W2IrPt (P4/mmm), (110) surface, 5.8 Å film
functional: DFT (PBEsol)
work function: 4.82 eV

RuCoNi2(11-20) slab (P-6m2, No. 187), 5.1 Å slab
functional: HSE06 hybrid DFT
remark: doubtful: the run may have ended in a false, metastable or unconverged electronic or spin state
work function: 4.21 eV

tetragonal CePdAl3(100) slab, 8.5 Å slab
functional: MS-PBEl
work function: 3.94 eV

MnFe6Al5(010) slab (Cmmm, No. 65), 18.0 Å slab
functional: DFT (PBEsol)
work function: 4.75 eV

Ti2Au3(100) slab (P4/nmm, No. 129), 8.4 Å slab
functional: r2SCAN meta-GGA
remark: doubtful
work function: 4.16 eV

NiAu2In, thin film exposing the (100) face, ~8 Å slab cut parallel to {110} of the tetragonal parent structure, with Sn occupying the outermost In sites
functional: DFT (PBEsol)
work function: 4.77 eV

Ca3La4 (I4/mmm), (101) surface, 7.4 Å film
functional: r2SCAN meta-GGA
work function: 2.83 eV

Ru2CoNi(11-20) slab (P-6m2, No. 187), 3.9 Å slab
functional: HSE06 hybrid DFT
remark: doubtful
work function: 4.18 eV

HfFeP (Pnma), (100) surface, 9.3 Å film
functional: r2SCAN meta-GGA
work function: 4.79 eV

Bi4Sb2SeTe8, Ge dopant on a Sb site in a sheet, site fraction 1/4
functional: DFT (PBEsol)
work function: 5.12 eV

TiNb(110) slab (P4/mmm, No. 123), 7.2 Å slab
functional: vdW-DF-cx
work function: 4.82 eV

ZrIrP(100) slab (Pnma, No. 62), 9.7 Å slab
functional: DFT (PBEsol)
work function: 4.59 eV

HfTaC2(110) slab (P4/nmm, No. 129), 9.0 Å slab
functional: HSE06 hybrid DFT
work function: 3.50 eV

TaW2S6 (Cm, No. 8), 2D sheet, 2 ML
functional: r2SCAN+D3(BJ)
work function: 5.88 eV

Mo6Ag(010) slab (Fmmm, No. 69), 10.9 Å slab
functional: DFT (PBEsol)
work function: 4.65 eV

CaZrIr2Al(100) slab (I-4m2, No. 119), 4.2 Å slab
functional: r2SCAN+SOC
work function: 3.36 eV